Calculated properties

| Formula | System | Functional | Remark | Result |
|---|---|---|---|---|
| NO on Si(111) terminated by one Cl atom per surface Si atom | not dissociated, surface concentration 0.87E14 cm-2 | RPBE-D3//r²SCAN+rVV10 | not checked against measurements; the gap nearly closes, so it's sensitive to the cell and method; at best metastable, as a reacted form is lower in r2SCAN+rVV10 | electronic adsorption energy ΔE_ads, exothermic negative -0.10 eV |
| PH3 adsorbed on bare Ru(10-10) | coverage 1.09 per nm², intact | rev-vdW-DF2 | the same calculation in r2SCAN+rVV10 missed its lab check; at best metastable, as a reacted form is lower in r2SCAN+rVV10 | electronic adsorption energy ΔE_ads, exothermic negative -1.71 eV |
| SiMe4 adsorbed on bare monoclinic HfO2(001) | not dissociated, surface concentration 0.95E14 cm-2 | HSE06-D3//r²SCAN+rVV10 | not checked against measurements; the surface is metastable, as it has a lower form | electronic adsorption energy ΔE_ads, exothermic negative -0.77 eV |
| cyclic adsorbate cyclo[CH2CH2CH2CH2CHCH] on an Ir(100) slab | - | r²SCAN+rVV10//rev-vdW-DF2 | the same calculation in rev-vdW-DF2 missed its lab check | adsorbate binding energy (negative = attractive) -2.10 eV; energy of formation from CH4(g) and H2(g) 3.81 eV |
| MoCl4 on Mo3Si(110) with Si termination and an I precoverage of 5.9 per nm² | in-plane cell area 1.35 nm² | r²SCAN+rVV10//rev-vdW-DF2 | the same calculation in rev-vdW-DF2 missed its lab check on clean surfaces | adsorbate binding energy (negative = attractive) -0.44 eV |
| HNMe2 adsorbed on fluorinated anatase TiO2(001), with 4.7 terminal F per nm² | not dissociated, surface concentration 0.78E14 cm-2 | r²SCAN+rVV10 | not checked against measurements; the real surface's reconstruction is left out | electronic adsorption energy ΔE_ads, exothermic negative -1.63 eV |
| WF6 on H-terminated GaN(0001) with 0.75 ML H relative to the top-layer Ga atoms | not dissociated, surface concentration 0.95E14 cm-2 | r²SCAN+rVV10 | not checked against measurements; the slab has an unscreened polarization field; a bond of the surface opens | electronic adsorption energy ΔE_ads, exothermic negative -0.96 eV |
| SiHCl3 adsorbed on Co/Si-terminated CoSi(100) precovered with 3.4 CH2CHCH2 per nm² | 1.17 nm² cell | optB88-vdW//rev-vdW-DF2 | the same calculation in rev-vdW-DF2 missed its lab check on clean surfaces; the layer rearranges into a higher form than its reference, and a lower one may exist | adsorbate binding energy (negative = attractive) -0.87 eV |
| AsH3 adsorption on fluorinated rutile-phase SnO2(110) (4.7 F_t and 4.7 F_br per nm²) | not dissociated, surface concentration 0.78E14 cm-2 | ωB97M-V//r²SCAN+rVV10 | not checked against measurements; depends on the slab's thickness | electronic adsorption energy ΔE_ads, exothermic negative -0.27 eV |
| CoH(PF3)4 adsorbed on Si-terminated CoSi2(111) precovered with 16.1 Si per nm² | 1.49 nm² cell | RPBE//rev-vdW-DF2 | the same calculation in rev-vdW-DF2 missed its lab check on clean surfaces | adsorbate binding energy (negative = attractive) 0.26 eV; change in E_ads with respect to the pristine surface (positive = less strongly bound) -0.01 eV |
| RuO4 adsorbed on an α-cristobalite SiO2(101) slab carrying 4.9 F per nm² | not dissociated, surface concentration 0.61E14 cm-2 | r²SCAN+rVV10 | not checked against measurements | electronic adsorption energy ΔE_ads, exothermic negative -0.38 eV |
| CH3 adsorbed on Rh(211) precovered with 1.7 (MeCp) per nm² | 1.78 nm² cell | rev-vdW-DF2 | this method missed its lab check on clean surfaces; the layer has a lower arrangement that the search missed | adsorbate binding energy (negative = attractive) -2.45 eV |